First-principles data

Compound; Symmetry; Theory; Remark; Energy of mixing from Rh3CuAl2 and Rh3NiAl2 in the P4/mmm structure [meV/atom]
Al4CuNiRh6; I4/mmm, #139; GGA-PBEsol; doubtful: the cell and its end members may not have kept one structure; -0.800